Na2BaMg(PO4)2 (P-3), ion: Na, by: vacancy, directions: 1
functional: r2SCAN (on a learned potential's structures, which DFT didn't relax again where its forces were small, with any size correction from that potential's own relaxations)
migration barrier for Na by vacancies along the easiest path: 1.68 eV

NaSCN (Pnma, #62)
functional: a fit to the RPA's screening (on r2SCAN's bands)
inverse range of the screening: 1.24 Å⁻¹

MgRh$_{2}$Sb(110) surface (Fm$\bar{3}$m, #225)
functional: r2SCAN meta-GGA
work function: 4.24 eV

BaNb2O3(PO4)2 (R-3m), (0001) surface
functional: r2SCAN meta-GGA
ionization energy: 5.35 eV

CaNbO$_{4}$ (P$\bar{1}$, #2)
functional: HSE06 with spin-orbit coupling
calculated band gap: 4.71 eV

Sc$_{3}$VO$_{6}$ (Ia$\bar{3}$, #206)
functional: r2SCAN+U
formation energy: -3.58 eV/atom

LiSrPO$_{4}$ (P6$_{1}$, #169)
functional: r2SCAN meta-GGA
bulk modulus: 75 GPa

Co$_{2}$Ge (Pnma, #62)
functional: r2SCAN meta-GGA
bulk modulus: 201 GPa

HgInAsSe (R3m, #160)
functional: r2SCAN+rVV10
formation energy: -0.32 eV/atom

SrPbTi$_{2}$O$_{6}$(100) surface (Amm2, #38)
functional: r2SCAN+U
surface energy: 1.04 J/m2

CaPo (Fm-3m)
functional: r2SCAN meta-GGA
shear modulus: 23 GPa
Young's modulus: 57 GPa

GaPSe$_{2}$S$_{2}$(100) surface (P2$_{1}$/c, #14)
functional: r2SCAN meta-GGA
ionization energy: 5.86 eV

B1 MnO, start: r²SCAN
functional: DFT (r2SCAN)
band gap of the r2SCAN run from which G0W0 starts: 1.64 eV

L21 Fe$_{2}$MnAl, nonmagnetic calculation
functional: r2SCAN meta-GGA
density: 7.43 g/cm³
cohesive energy: 3.72 eV/atom
states at Fermi level: 1.663 per eV per atom

Mg3BN3 (P63/mmc)
functional: diffusion Monte Carlo on cohesion (with LDA's fixed nodes)
cohesive energy by diffusion Monte Carlo: 4.66 eV per atom

Y$_{3}$NiAlTe$_{7}$ (P6$_{3}$, #173)
functional: r2SCAN+DMFT at 600 K, paramagnetic
gap of the paramagnet by DMFT: 0.0 eV

FeCoSi(013) surface (Pnma, #62)
functional: r2SCAN meta-GGA
work function: 4.80 eV

Li2BeSiO4 (Pc)
functional: diffusion Monte Carlo on cohesion (with LDA's fixed nodes)
cohesive energy by diffusion Monte Carlo: 5.71 eV per atom

rock-salt PbSe
functional: HSE06 with spin-orbit coupling
excess of the least direct gap over the band gap by HSE06 with spin-orbit coupling: 0.00 eV
narrowing of HSE06's band gap by spin-orbit coupling: 0.57 eV

B$_{13}$C$_{2}$ (R$\bar{3}$m, #166)
functional: r2SCAN meta-GGA
density: 2.46 g/cm³
energy above competing phases: -8 meV/atom
cohesive energy: 6.45 eV/atom
states at Fermi level: 0.22 per eV per atom
expt.: B6.5C (alloy, R-3m): density 2.44 g/cm³ (X-ray)

Mg2InSbO6 (R3)
functional: r2SCAN meta-GGA
net magnetic moment: 0.00 μB/atom

Pd$_{4}$TlAs$_{3}$ (Imm2, #44)
functional: r2SCAN meta-GGA
formation energy: -0.32 eV/atom

Th$_{2}$N$_{2}$Te (I4/mmm, #139)
functional: G0W0@HSE06
least direct gap by G0W0 from HSE06: 2.75 eV
excess of the least direct gap over the band gap by G0W0 from HSE06: 0.17 eV

Zn5TeSe4 (R3m), (11-23) surface
functional: r2SCAN+rVV10
surface energy: 0.60 J/m2